Calculated properties

Compound & Space group & System & Method & Mean outward shift of the defect site's first shell of neighbours [Å] & Largest shift of a host atom [Å] \\
\hline
FeIr4Co3 & I4/mmm & neutral Ir-on-Co antisite (next to 4 Fe and 8 Ir), 32-atom cell & DFT (r2SCAN) & 0.024 & 0.039 \\